First-principles data

crystal  symmetry  case  functional  remark  result
alpha-Al2O3  R-3c  Ca on Al's site, net spin 1 μB at charge 0 and 0 μB at charge -1  HISS  the carrier changes its orbital on the way; such barriers missed their lab check, and real ones can be far lower  Marcus-theory energy barrier to hole capture, initial charge -1 0.01 eV
monoclinic HfO2  P2_1/c  Re_Hf, net spin moment: 2 μB for charge +1, 3 μB for charge 0  DD-r²SCAN  a lower electronic state was found; the host also self-traps holes; such barriers missed their lab check, and real ones can be far lower  Marcus-theory energy barrier to hole capture, initial charge 0 0.43 eV
α-quartz SiO2  P3221  Ga on Si's site next to interstitial H, net spin 1 μB at charge +1 and 0 μB at charge 0  DFT (r2SCAN)  one charge would lose its carrier to a band; depends on the cell's size; from an extrapolated curve; such barriers missed their lab check, and real ones can be far lower  Marcus-theory energy barrier to hole capture, initial charge 0 0.20 eV
4H-SiC  P63mc  interstitial Ta, net spin 1 μB at charge +2 and 0 μB at charge +1  hybrid DFT (HSE06)  other motions may carry the capture; such barriers missed their lab check, and real ones can be far lower  Eb (Marcus), electron capture, q = +2 1.00 eV
beta-Si3N4  -  V_Si, net spin moment: 0 μB for charge -2, 1 μB for charge -3  HISS  a lower electronic state was found; other motions may carry the capture; one vibration describes it poorly; such barriers missed their lab check, and real ones can be far lower  Marcus-theory energy barrier to hole capture, initial charge -3 0.01 eV
diamond cubic Si  -  Au_Si–In_Si, net spin moment: 1 μB for charge +1, 2 μB for charge 0  hybrid DFT (HSE06)  the spin is unsure; such barriers missed their lab check, and real ones can be far lower  Marcus-theory energy barrier to hole capture, initial charge 0 0.06 eV
monoclinic ZrO2  -  Te_O, 3-fold Zr-coordinated O site, mean distance 2.09 Å, total magnetic moment 0 μB for q = +2 and 1 μB for q = +1, metastable configuration for q = +1  DD-r²SCAN  it has rearranged away from the named sites; one charge is never the lowest (negative U); such barriers missed their lab check, and real ones can be far lower  Eb (Marcus), electron capture, q = +2 0.08 eV
diamond-cubic Ge  -  Ga_Ge–V_Ge, net spin moment: 0 μB for charge -1, 1 μB for charge -2  HISS  the spin is unsure; other motions may carry the capture; such barriers missed their lab check, and real ones can be far lower  Marcus-theory energy barrier to hole capture, initial charge -2 0.52 eV
wurtzite GaN  -  As_Ga, net spin moment: 1 μB for charge +1, 0 μB for charge 0  DFT (r2SCAN)  one charge is never the lowest (negative U); one vibration describes it poorly; from an extrapolated curve; such barriers missed their lab check, and real ones can be far lower  Eb (Marcus), electron capture, q = +1 0.08 eV; Eb,p (classical, CC diagram, q = 0 before capture) 0.18 eV; Marcus-theory energy barrier to hole capture, initial charge 0 0.20 eV
β-Ga2O3  C2/m  Hg on Ga's site, on the Ga site with 6 O neighbours at a mean 2.00 Å, net spin 1 μB at charge 0 and 0 μB at charge -1  DD-r²SCAN  the host also self-traps holes; such barriers missed their lab check, and real ones can be far lower  Marcus-theory energy barrier to hole capture, initial charge -1 0.32 eV
HfSiO4  I4_1/amd  V_Si, net spin moment: 2 μB for charge -2, 1 μB for charge -3  HISS  one charge is never the lowest (negative U); the spin is unsure; such barriers missed their lab check, and real ones can be far lower  Eb (Marcus), electron capture, q = -2 1.26 eV; Marcus-theory energy barrier to hole capture, initial charge -3 0.43 eV